At the HSE06+rVV10 on r2SCAN+rVV10 geometries level, one Sn atom on free-standing monolayer 1H-WSe2 with one W vacancy (remark: the same calculation in r2SCAN+rVV10 missed its lab check) shows a binding energy (at its deepest site, against the free atom, positive if bound) of 5.59 eV, an energy relative to the free atom (at the transition state for passing through) of -3.20 eV, an energy relative to an adatom on the pristine sheet (at its deepest site) of -4.60 eV and an energy relative to an adatom on the pristine sheet (at the transition state for passing through) of -2.21 eV.
According to RPBE//rev-vdW-DF2, the reaction CH2C(O)N* → CH2* + NCO* on Cu(111) has an activation barrier from the adsorbed reactant of 0.60 eV.
According to ωB97X-D3(BJ), gaseous NbFCl2 (name: dichlorofluoroniobium) has a Nb-F distance of 1.847 Å, a Nb-Cl distance (center to ligand) of 2.292 Å, a Cl-Nb-Cl angle of 111 degrees, a smallest Cl-Nb-F angle of 124 degrees and a largest Cl-Nb-F angle of 125 degrees.
At the r2SCAN+rVV10//rev-vdW-DF2 level, the reaction Ti(N(CH3)2)2Cl2* + SiH3* → Ti(N(CH3)2)2Cl* + SiH3Cl* on Si-terminated C54-TiSi2(111) (remark: this method puts whole depositions too far uphill; a pose with a barely broken bond is lower) shows a reaction energy (each species adsorbed separately) of 0.96 eV.
At the PBE0-D3(BJ)//ωB97X-D3(BJ) level, the gas-phase dissociative electron attachment e⁻ + InMe2(iBu) → InMe(iBu)⁻ + CH3 (remark: not checked against measurements) shows a thermochemical threshold energy at 0 K of 1.38 eV.
According to PBEsol ΔSCF on r2SCAN+rVV10 geometries, a C atom (in C2F3O2; bonded to 3 F and C) of reacted CF3COOH (split into C2F3O2 (on Si) and H (on N)) on amorphous Si3N4 (NH2: 4.3 nm⁻², NH: 4.3 nm⁻²) (adsorbate coverage of 0.86 per nm²) (remark: its lab check passed, but had no case like this; one small patch, and a learned potential made the glass; the surface is metastable, as it has a lower form; other products may be lower; less sure, as electrons probably drifted into a level that the hole pulls down) has a core-level C 1s binding energy (from the vacuum level of the adsorbate-free surface, calibrated to one measured line) of 296.94 eV.
At the PBE0-D3(BJ)//ωB97X-D3(BJ) level, the gas-phase reaction HN(CH3)2 + SiH(NH2)3 → H2 + Si(NH2)3(N(CH3)2) (second reactant: a molecular model of a hydride on nitride; surface modeled: silicon nitride) (remark: not checked against measurements) shows a reaction enthalpy at 298 K of -57.5 kJ/mol.
At the r²SCAN level, an O atom (bonded to 3 Zn; 1.90 Å from the defect) at interstitial H (charge +1; as a hydroxyl; nearest metals Zn at 2.3 Å, Zn at 2.4 Å, Zn at 2.4 Å, Zn at 2.6 Å and Zn at 2.7 Å) in amorphous In-Ga-Zn-O (In:Ga:Zn = 1:1:4) (remark: such values missed their lab check; a learned potential made the glass; includes a lasting rearrangement of the glass) shows a quadrupole coupling C_Q of ¹⁷O of 3.11 MHz and a field-gradient asymmetry η of 0.44.
According to LAK on r2SCAN geometries, interstitial H (charge 0; as H on metal; nearest metals Zn at 1.7 Å, Zn at 2.1 Å, Zn at 2.8 Å, Zn at 3.0 Å and Zn at 3.1 Å) in amorphous oxide of In and Zn in the atomic ratio 1:3 (remark: not checked against measurements; a learned potential made the glass; the structure isn't a minimum in HSE06; this form is never the stable one in HSE06) has a standard deviation of the whole ESR pattern from In, Ga and H hyperfine splittings of 16.3 mT, a standard deviation of the whole ESR pattern from In, Ga and H hyperfine splittings (without the nucleus that adds most) of 4.8 mT and a participation ratio of the spin (as a share of a cell of about 150 atoms) of 0.045.
According to r²SCAN, GaN (P63mc) with Sn on 1.39% of the Ga sites (6.1×10²⁰ cm⁻³) (periodic array of neutral dopants, at the undoped r2SCAN lattice) (remark: not checked against measurements) has a change from spin-orbit coupling in the Fermi level's depth in the band (undoped host with as many electrons in rigid bands) of 0.000 eV.
At the LC-ωPBE-D3(BJ)/SMD//B3LYP-D4 with no outer waters level, the aqueous conversion of [Cu(C2H8N2)(H2O)3]²⁺ (square pyramidal, doublet, ligand bound by 2 amine N) to [Cu(C2H8N2)(H2O)4]²⁺ (octahedral, doublet, ligand bound by 2 amine N) (balanced by liquid water; ligand, in any protonation state: ethylenediamine) (remark: not checked against measurements) shows a standard Gibbs energy change at 25 °C of 7.5 kJ/mol.
At the HSE level, a fluorine-on-oxygen substitution (FO) in zirconia (space group Pca21) (Wyckoff 4a site, coordinated by 3 Zr and 1 O, mean neighbour distance 2.23 Å) (remark: the host's gap may be too narrow; this method missed its lab check) shows a transition level above valence band (+1/0) of 5.14 eV and a transition level below conduction band (+1/0) of 0.39 eV.
According to transition-state theory on ωB97M-V//PBE0-D3(BJ) with Lindemann falloff, the gas-phase reaction Al(CH3CH(CH3)O)(CH3)2 → Al(CH3)3 + CH3CHO (remark: this method missed its lab check on main-group rates; the saddle lies below the separated products) has a log10 of the rate constant in s⁻¹ (300 °C, in 100 Pa of N2) of -1.9.
According to HSE06 on r2SCAN geometries, glide on (111) with slip vector 1/2[1-10] in germanium (space group Fd-3m) (shuffle-set slip, in-plane biaxial strain of +2% (positive = tensile)) (remark: not checked against measurements) has a unstable stacking fault energy (relaxed only along the normal) of 1621 mJ/m².
According to rev-vdW-DF2//r2SCAN+rVV10, the reaction [C4H10N]* + MoO2Cl2 → Cl* + [C4H10N]MoO2Cl* at a full inhibitor layer of butylamine (bound by BuNH2 → C4H10N* + ½ H2; 5.9 per nm²) on clean Mo(110) surface (lateral cell area: 1.54 nm²) (remark: not checked against measurements; other bonds change too) has a reaction energy (from the separated reactants to the adsorbed products) of -2.08 eV and a reaction energy (from the separated reactants to the separated products) of 0.28 eV.
At the HSE level, Al on Si's site in a stack of amorphous SiO2 between TiN(001) electrodes with 1.7 more O per nm² (2.1 Å from the electrode's outer plane at interface 1, at a site bonded to 1 N + 3 O, 8.6×10¹³ per cm²) (remark: one site in one model; a hybrid's energy for a metal is a doubtful reference; not checked against measurements) shows a formation energy at the electrode's Fermi level (against fcc Al and Si) of -1.43 eV.